With HISS+SOC, we obtain for a sheet of HfZr3Se8 (R-3m) (3 monolayers) an ionization energy of 6.27 eV.
With r2SCAN+D3(BJ)-ATM, we obtain for the (11-20) face of SrAl2Ge2O8 (P-3) (8.0 Å slab) an ionization energy of 5.92 eV.
Calculations on the (110) face of MgCdS2 (Pmc2_1) (14.1 Å slab) with DFT (LDA) yield an ionization energy of 6.39 eV.
With r2SCAN-L, we obtain for the (100) face of PdF4 (Fdd2) (13.8 Å slab) an ionization energy of 8.64 eV.